Simulation summary

We ran HSE06 (partly with r²SCAN force constants) + T-matrix and Boltzmann transport on Ti at the Ga position in GaInZnO4 in No. 160 (ordered model, q = +1, n_def = 1×10²⁰ cm⁻³, without phonon-carrier scattering) (remark: the same calculation in r2SCAN missed its lab check on dopants that give free carriers; the defect's scattering is probably a little low; the real, disordered material conducts heat much less well) and found that its mean phonon-defect scattering rate (4 THz) is 11 ns⁻¹.
We ran HSE06 (partly with r²SCAN force constants) + T-matrix and Boltzmann transport on Li at the Si position in zincblende SiC (defect conc. 1E20/cm3, q = -1, 2 unpaired e⁻, excl. free-carrier scattering) (remark: the same calculation in r2SCAN missed its lab check on dopants that give free carriers; the defect's scattering is probably a little low; leaves out scattering by the defect's spin or reorientation; rough, as its electronic state depends on the k-points) and found that its mean phonon-defect scattering rate (2 THz) is 0.50 ns⁻¹, its mean phonon-defect scattering rate (3 THz) is 2.7 ns⁻¹, its mean phonon-defect scattering rate (4 THz) is 9.3 ns⁻¹, its mean phonon-defect scattering rate (6 THz) is 61 ns⁻¹, its mean phonon-defect scattering rate (8 THz) is 150 ns⁻¹ and its mean phonon-defect scattering rate (12 THz) is 100 ns⁻¹.
When interstitial Mg in wurtzite AlN in P63mc (neutral, 1e20 defects/cm³) is calculated with HSE06 (partly with r²SCAN force constants) + T-matrix and Boltzmann transport (remark: the same calculation in r2SCAN missed its lab check), the mean phonon-defect scattering rate (2 THz) is 1.2 ns⁻¹, the mean phonon-defect scattering rate (3 THz) is 10 ns⁻¹, the mean phonon-defect scattering rate (4 THz) is 140 ns⁻¹, the mean phonon-defect scattering rate (6 THz) is 240 ns⁻¹, the mean phonon-defect scattering rate (8 THz) is 210 ns⁻¹ and the mean phonon-defect scattering rate (12 THz) is 240 ns⁻¹.
When N at the Te position in sphalerite ZnTe (q = -1, n_def = 1 × 10²⁰ cm⁻³, no scattering by free carriers) is calculated with r²SCAN + T-matrix and Boltzmann transport (remark: this method missed its lab check on dopants that give free carriers; the defect's scattering is probably a little low), the mean phonon-defect scattering rate (0.5 THz) is 0.12 ns⁻¹, the mean phonon-defect scattering rate (1 THz) is 3.2 ns⁻¹, the mean phonon-defect scattering rate (1.5 THz) is 31 ns⁻¹ and the mean phonon-defect scattering rate (2 THz) is 95 ns⁻¹.
We ran r²SCAN + T-matrix and Boltzmann transport on Ba at the Zn position in wurtzite ZnO (electrically neutral, 1x10^20 defects/cc) (remark: this method missed its lab check) and found that its mean phonon-defect scattering rate (1.5 THz) is 210 ns⁻¹, its mean phonon-defect scattering rate (2 THz) is 89 ns⁻¹, its mean phonon-defect scattering rate (3 THz) is 64 ns⁻¹ and its mean phonon-defect scattering rate (4 THz) is 51 ns⁻¹.
We ran HSE06 (partly with r²SCAN force constants) + T-matrix and Boltzmann transport on I on C's site in C in Fd-3m (charge +2, 1 unpaired electron, no free-carrier scattering, 1e20 defects/cm³) (remark: the same calculation in r2SCAN missed its lab check on dopants that give free carriers; leaves out scattering by the defect's spin or reorientation; from a small supercell, whose images affect the defect strongly) and found that its mean phonon-defect scattering rate (4 THz) is 91 ns⁻¹, its mean phonon-defect scattering rate (6 THz) is 660 ns⁻¹, its mean phonon-defect scattering rate (8 THz) is 170 ns⁻¹, its mean phonon-defect scattering rate (12 THz) is 170 ns⁻¹, its mean phonon-defect scattering rate (16 THz) is 180 ns⁻¹ and its mean phonon-defect scattering rate (24 THz) is 150 ns⁻¹.
We ran r²SCAN + T-matrix and Boltzmann transport on Rh on Ga's site in beta-Ga2O3 in C2/m (octahedral Ga site, neutral, 1e20 defects/cm³) (remark: this method missed its lab check; the longest shear waves are probably too slow) and found that its mean phonon-defect scattering rate (1 THz) is 0.10 ns⁻¹.
When Ta on Ga's site in zinc-blende GaAs in F-43m (charge +1, 1 unpaired electron, no free-carrier scattering, 1e20 defects/cm³) is calculated with HSE06 (partly with r²SCAN force constants) + T-matrix and Boltzmann transport (remark: the same calculation in r2SCAN missed its lab check on dopants that give free carriers; the defect's scattering is probably a little low; leaves out scattering by the defect's spin or reorientation; from a small supercell, whose images affect the defect strongly; rough, as its distortion may be an artifact of one k-point; the force constants are rough), the mean phonon-defect scattering rate (0.5 THz) is 0.11 ns⁻¹, the mean phonon-defect scattering rate (1 THz) is 2.7 ns⁻¹, the mean phonon-defect scattering rate (1.5 THz) is 42 ns⁻¹, the mean phonon-defect scattering rate (2 THz) is 110 ns⁻¹, the mean phonon-defect scattering rate (3 THz) is 48 ns⁻¹ and the mean phonon-defect scattering rate (4 THz) is 17 ns⁻¹.
When Fe at the Zr position in monoclinic ZrO2 (defect conc. 1E20/cm3, q = -1, 5 unpaired e⁻, excl. free-carrier scattering) is calculated with PBEsol (partly with r²SCAN force constants) + T-matrix and Boltzmann transport (remark: the same calculation in r2SCAN missed its lab check on dopants that give free carriers; the defect's scattering is probably a little low; leaves out scattering by the defect's spin or reorientation; the host's anharmonic force constants fit less well than usual), the mean phonon-defect scattering rate (1.5 THz) is 3.2 ns⁻¹, the mean phonon-defect scattering rate (2 THz) is 13 ns⁻¹, the mean phonon-defect scattering rate (3 THz) is 77 ns⁻¹, the mean phonon-defect scattering rate (4 THz) is 70 ns⁻¹, the mean phonon-defect scattering rate (6 THz) is 68 ns⁻¹ and the mean phonon-defect scattering rate (8 THz) is 85 ns⁻¹.
We ran HSE06 (partly with r²SCAN force constants) + T-matrix and Boltzmann transport on a substitutional Co atom in diamond-cubic Ge (charge 0, 1 unpaired e⁻, defect conc. 1E20/cm³) (remark: the same calculation in r2SCAN missed its lab check; leaves out scattering by the defect's spin or reorientation; from a small supercell, whose images affect the defect strongly) and found that its mean phonon-defect scattering rate (0.5 THz) is 0.18 ns⁻¹, its mean phonon-defect scattering rate (1 THz) is 4.1 ns⁻¹, its mean phonon-defect scattering rate (1.5 THz) is 65 ns⁻¹, its mean phonon-defect scattering rate (2 THz) is 66 ns⁻¹, its mean phonon-defect scattering rate (3 THz) is 58 ns⁻¹ and its mean phonon-defect scattering rate (4 THz) is 31 ns⁻¹.
When a substitutional Rh atom in diamond cubic Si (charge 0, 1 unpaired e⁻, defect conc. 1E20/cm³) is calculated with HSE06 (partly with r²SCAN force constants) + T-matrix and Boltzmann transport (remark: the same calculation in r2SCAN missed its lab check; leaves out scattering by the defect's spin or reorientation; rough, as its electronic state depends on the k-points), the mean phonon-defect scattering rate (1 THz) is 19 ns⁻¹, the mean phonon-defect scattering rate (1.5 THz) is 900 ns⁻¹, the mean phonon-defect scattering rate (2 THz) is 69 ns⁻¹, the mean phonon-defect scattering rate (3 THz) is 190 ns⁻¹, the mean phonon-defect scattering rate (4 THz) is 130 ns⁻¹ and the mean phonon-defect scattering rate (6 THz) is 120 ns⁻¹.
We ran PBEsol (partly with r²SCAN force constants) + T-matrix and Boltzmann transport on interstitial B in wurtzite BeO in No. 186 (q = +3, n_def = 1 × 10²⁰ cm⁻³, no scattering by free carriers) (remark: the same calculation in r2SCAN missed its lab check on dopants that give free carriers; the defect's scattering is probably a little low) and found that its mean phonon-defect scattering rate (3 THz) is 0.90 ns⁻¹, its mean phonon-defect scattering rate (4 THz) is 4.5 ns⁻¹, its mean phonon-defect scattering rate (6 THz) is 100 ns⁻¹, its mean phonon-defect scattering rate (8 THz) is 92 ns⁻¹, its mean phonon-defect scattering rate (12 THz) is 180 ns⁻¹ and its mean phonon-defect scattering rate (16 THz) is 240 ns⁻¹.
When interstitial Si in α-Al2O3 in R-3c (charge +2, no free-carrier scattering, 1e20 defects/cm³) is calculated with PBEsol (partly with r²SCAN force constants) + T-matrix and Boltzmann transport (remark: the same calculation in r2SCAN missed its lab check on dopants that give free carriers; the defect's scattering is probably a little low), the mean phonon-defect scattering rate (2 THz) is 3.3 ns⁻¹, the mean phonon-defect scattering rate (3 THz) is 21 ns⁻¹, the mean phonon-defect scattering rate (4 THz) is 110 ns⁻¹, the mean phonon-defect scattering rate (6 THz) is 380 ns⁻¹, the mean phonon-defect scattering rate (8 THz) is 310 ns⁻¹ and the mean phonon-defect scattering rate (12 THz) is 270 ns⁻¹.